First-principles data

Q: What does WC give for CuTi2Te4 (C2/m)?
A: The density of states within about 0.2 eV of the Fermi energy is 0.781 states/eV per atom.

Q: What does r²SCAN give for Bi<sub>5</sub>As<sub>4</sub>Te (Immm) (at 3 GPa)?
A: The density of states within about 0.2 eV of the Fermi energy is 0.339 states/eV per atom.

Task: estimate the HSE result for ScPd<sub>2</sub>Ga<sub>4</sub> intermetallic (R-3m) (-2% uniaxial strain along [11-20]).
Answer: density of states within about 0.2 eV of the Fermi energy 0.275 states/eV per atom, ΔE vs. the undeformed cell 2.188 meV/atom and uniaxial tensile stress (negative in compression) -2.175 GPa

Q: What does DFT-LDA give for A15 Nb3Pt (Pm-3n)?
A: The density of states within about 0.2 eV of the Fermi energy is 1.319 states/eV per atom.